Computed values

Rh4Pd2Hg7Pb5 [Cm] by the learned potential PET-MAD, at its own relaxed structure and not DFT's → V (MLIP-relaxed) 21.91 Å³/atom, formation energy after relaxation with a machine-learned potential only -0.099 eV/atom, energy above the hull after geometry optimization with a machine-learning force field alone 46 meV per atom
NaRh2H7 [Cmmm] by the learned potential PET-MAD, at its own relaxed structure and not DFT's → V (MLIP-relaxed) 7.92 Å³/atom, formation energy after relaxation with a machine-learned potential only -0.102 eV/atom, energy above the hull after geometry optimization with a machine-learning force field alone 57 meV per atom
CsLiNb2O6 [P-3] by a learned potential, which relaxed it where DFT didn't → V (MLIP-relaxed) 16.54 Å³/atom, formation energy after relaxation with a machine-learned potential only -2.721 eV/atom, energy above the hull after geometry optimization with a machine-learning force field alone 43 meV per atom
RhSbBr [P213] by the learned potential PET-MAD, at its own relaxed structure and not DFT's → V (MLIP-relaxed) 22.47 Å³/atom, formation energy after relaxation with a machine-learned potential only -0.341 eV/atom, energy above the hull after geometry optimization with a machine-learning force field alone 225 meV per atom